Computed values

## Hg3BiSbS2Cl8 (Cm)
PBEsol+D3(BJ) results
remark: doubtful: it includes the strain energy of another functional's geometry
formation energy: -0.82 eV/atom

## In$_{6}$Ga$_{4}$Al$_{2}$As$_{9}$N$_{3}$ (P3m1)
DFT-r2SCAN results
remark: doubtful: it includes the strain energy of another functional's geometry
formation energy: -0.20 eV/atom